Simulation summary

We ran LAK + Boltzmann transport with a constant mean free path on Y3Cu4Ge4 (Immm, no. 71) (r2SCAN-relaxed structure, a < b < c) (remark: not checked against measurements) and found that its transverse orbital magnetoresistance ratio averaged over three axes for field times mean free path of 100 T nm is 1.5 %, its transverse orbital magnetoresistance ratio averaged over three axes for field times mean free path of 1000 T nm is 37 %, its ordinary (orbital) longitudinal magnetoresistance averaged over three axes at a field–mean-free-path product of 100 T nm is 0.49 % and its ordinary (orbital) longitudinal magnetoresistance averaged over three axes at a field–mean-free-path product of 1000 T nm is 9.6 %.